{"compound": "zinc-blende copper(I) chloride", "space_group": "F-43m, No. 216", "method": "PET-OMat-S (machine-learned potential)", "Voigt–Reuss–Hill shear modulus [GPa]": 9.87, "modulus of elasticity (Hill average) [GPa]": 27.84, "C11 [GPa]": 59.22, "C12 [GPa]": 48.24, "C44 [GPa]": 14.60, "Poisson's ratio from the Hill-averaged bulk and shear moduli": 0.411, "experimental value": "shear modulus 8.9 GPa, Young's modulus 24.8 GPa, C11 45.4 GPa (cubic, single crystal, 298 K), C12 36.3 GPa (cubic, single crystal, 298 K), C44 15.7 GPa (cubic ZnS structure), Poisson's ratio 0.396 (zincblende, Hill average from single-crystal stiffnesses, ultrasonic pulse)"}
{"compound": "monoclinic HfCo2NiSi4", "space_group": "Pm, No. 6", "method": "PET-OMat-S (machine-learned potential)", "Voigt–Reuss–Hill shear modulus [GPa]": 54.61, "modulus of elasticity (Hill average) [GPa]": 146.9, "Poisson's ratio from the Hill-averaged bulk and shear moduli": 0.345, "longitudinal sound velocity v_l (polycrystalline) [km/s]": 5.599, "transverse elastic wave velocity in the polycrystal [km/s]": 2.721, "Debye temperature derived from elastic moduli [K]": 385.6}
{"compound": "rock-salt cadmium sulfide", "space_group": "Fm-3m, No. 225", "method": "LDA", "Voigt–Reuss–Hill shear modulus [GPa]": 39.47, "modulus of elasticity (Hill average) [GPa]": 102.7, "Poisson's ratio from the Hill-averaged bulk and shear moduli": 0.300, "longitudinal sound velocity v_l (polycrystalline) [km/s]": 4.742, "transverse elastic wave velocity in the polycrystal [km/s]": 2.533, "Debye temperature derived from elastic moduli [K]": 313.0, "experimental value": "CdS (P63mc): shear modulus 15 GPa, Young's modulus 45 GPa, Poisson's ratio 0.38, Debye temperature 210 K (300 K); CdS (hexagonal, point group 6mm, P63mc): transverse speed of sound 1800 m/s (single crystal, shear mode); CdS (wurtzite, P63mc): longitudinal speed of sound 4.24 km/s"}
{"compound": "tetragonal ordered Mg0.5Zn0.5Cl2", "space_group": "P-4m2, No. 115", "method": "PET-MAD-S 1.6+D3(BJ) (machine-learned potential)", "Voigt–Reuss–Hill shear modulus [GPa]": 8.75, "modulus of elasticity (Hill average) [GPa]": 22.81, "C11 [GPa]": 53.70, "C12 [GPa]": 6.01, "C13 [GPa]": 15.18, "C33 [GPa]": 16.83}
{"compound": "chalcopyrite copper gallium diselenide", "method": "GGA-PBEsol", "Voigt–Reuss–Hill shear modulus [GPa]": 29.96, "modulus of elasticity (Hill average) [GPa]": 78.90, "C11 [GPa]": 96.75, "C12 [GPa]": 59.18, "C13 [GPa]": 59.25, "C33 [GPa]": 96.74}
{"compound": "MoPb2", "space_group": "P6222", "method": "r²SCAN", "Voigt–Reuss–Hill shear modulus [GPa]": 43.95, "modulus of elasticity (Hill average) [GPa]": 114.9, "C11 [GPa]": 137.4, "C12 [GPa]": 61.29, "C13 [GPa]": 77.81, "C33 [GPa]": 213.3}
{"compound": "trigonal ordered In0.75Al0.25N", "space_group": "P3m1, No. 156", "method": "GGA-PBE", "Voigt–Reuss–Hill shear modulus [GPa]": 57.06, "modulus of elasticity (Hill average) [GPa]": 148.8, "C11 [GPa]": 203.3, "C12 [GPa]": 89.06, "C13 [GPa]": 79.22}
{"compound": "trigonal Te", "space_group": "P3221", "method": "PBE+D3(BJ)", "Voigt–Reuss–Hill shear modulus [GPa]": 23.95, "modulus of elasticity (Hill average) [GPa]": 58.91, "C11 [GPa]": 54.67, "C12 [GPa]": 12.08, "C13 [GPa]": 33.33, "C33 [GPa]": 87.06, "experimental value": "shear modulus 16.7 GPa (A8), Young's modulus 41 GPa, C11 32.7 GPa (trigonal, single crystal), C12 9 GPa (single crystal, 293 K, ultrasonic), C13 25.7 GPa (trigonal, single crystal, 298 K), C33 71 GPa (single crystal)"}
{"compound": "monoclinic Mg2Cd2CaZnS6", "space_group": "Cm, No. 8", "method": "GGA-PBEsol", "Voigt–Reuss–Hill shear modulus [GPa]": 14.14, "modulus of elasticity (Hill average) [GPa]": 39.16, "Poisson's ratio from the Hill-averaged bulk and shear moduli": 0.385, "longitudinal sound velocity v_l (polycrystalline) [km/s]": 4.776, "transverse elastic wave velocity in the polycrystal [km/s]": 2.064}
{"compound": "monoclinic ZrTiV4Si12", "space_group": "P2, No. 3", "method": "MACE-MPA-0 (machine-learned potential)", "Voigt–Reuss–Hill shear modulus [GPa]": 125.1, "modulus of elasticity (Hill average) [GPa]": 304.5, "Poisson's ratio from the Hill-averaged bulk and shear moduli": 0.217, "longitudinal sound velocity v_l (polycrystalline) [km/s]": 8.625, "transverse elastic wave velocity in the polycrystal [km/s]": 5.183, "Debye temperature derived from elastic moduli [K]": 717.3}
{"compound": "tetragonal PdNiSi2", "space_group": "P4mm, No. 99", "method": "PET-OMat-S (machine-learned potential)", "Voigt–Reuss–Hill shear modulus [GPa]": 53.04, "modulus of elasticity (Hill average) [GPa]": 143.3, "C11 [GPa]": 176.1, "C12 [GPa]": 156.3, "C13 [GPa]": 122.9, "C33 [GPa]": 300.9}
{"compound": "monoclinic YScTi2O7", "space_group": "C2, No. 5", "method": "SevenNet-l3i5 (machine-learned potential)", "Voigt–Reuss–Hill shear modulus [GPa]": 40.50, "modulus of elasticity (Hill average) [GPa]": 109.7, "Poisson's ratio from the Hill-averaged bulk and shear moduli": 0.354, "longitudinal sound velocity v_l (polycrystalline) [km/s]": 7.037, "transverse elastic wave velocity in the polycrystal [km/s]": 3.343, "Debye temperature derived from elastic moduli [K]": 462.0}